Q: What does SevenNet-0 (machine-learned potential) give for HfTi₂GeC₄ (space group P3m1) (remark: doubtful: it relaxed to a cell whose proportions differ from the given one's by over 8%)?
A: The energy of formation is -0.10 eV per atom.

Task: estimate the DFT-r2SCAN result for magnesium silver zirconium selenide (MgAg₂ZrSe₄) (space group I4̄2m).
Answer: energy of formation -0.91 eV per atom

Task: estimate the DFT (LDA) result for Hf3ZnAl3Si2 (space group P-62m).
Answer: energy of formation -0.51 eV per atom

Q: What does DFT-HSE06 give for BeMg₃SeTe₃ (space group P3m1)?
A: The energy of formation is -0.93 eV per atom.

Task: estimate the DFT-PBEsol result for silver aluminum sulfide (AgAlS₂) (space group C2/c) (remark: doubtful: it relaxed to a cell whose proportions differ from the given one's by over 8%).
Answer: energy of formation -0.66 eV per atom

Q: What does DFT-PBEsol give for potassium arsenide (KAs₃) (space group I4/mcm)?
A: The energy of formation is 0.25 eV per atom.

Q: What does DFT-r2SCAN give for scandium thallium tin bromide (ScTlSnBr₆) (space group P312)?
A: The energy of formation is -1.49 eV per atom.

Task: estimate the DFT-HSE06 result for zirconium titanium nitride (ZrTiN) (space group Cmmm).
Answer: energy of formation -1.35 eV per atom

Q: What does DFT-PBEsol give for the Mg-Ni-Al compound MgNiAl₂ (space group Cmcm)?
A: The energy of formation is -0.37 eV per atom.

Q: What does rev-vdW-DF2 give for the Sc-Co-Ni-Pt compound Sc₃CoNiPt (space group I4/mmm) (remark: doubtful: it includes the strain energy of another functional's geometry)?
A: The energy of formation is -0.74 eV per atom.

Task: estimate the DFT-HSE06 result for the Mo-Sn compound Mo₅Sn (space group Cmmm) (remark: doubtful: it includes the strain energy of another functional's geometry).
Answer: energy of formation 0.18 eV per atom

Q: What does vdW-DF-C09 give for hafnium tungsten silicide (HfWSi) (space group Ima2)?
A: The energy of formation is -0.45 eV per atom.